DFT results

[PBEsol] Nb2SiS (P-6m2): ΔHf = -0.83 eV/atom
[r²SCAN+rVV10] SiSe2 (P-3m1), (0001) surface: surface energy γ = 0.15 J/m^2